Simulation summary

| Crystal | System | Theory | Remark | Si-H bond length (charge state 0) [Å] | Harmonic Si-H stretch wavenumber (charge state 0) [cm-1] | Anharmonic Si-H stretch wavenumber (charge state 0) [cm-1] | Harmonic Si-D stretch wavenumber (charge state 0) [cm-1] | Anharmonic Si-D stretch wavenumber (charge state 0) [cm-1] |
|---|---|---|---|---|---|---|---|---|
| •Si≡C3 center with H added close to the interface of Al$_{2}$O$_{3}$ with (0001)-oriented 4H-SiC | 0.9 Å deep in 4H-SiC, interface 1, Si-face (0001) 4H-SiC/Al$_{2}$O$_{3}$ | DFT (r2SCAN) | one site in one model; this method missed its lab check | 1.476 | 2278 | 2223 | 1639 | 1610 |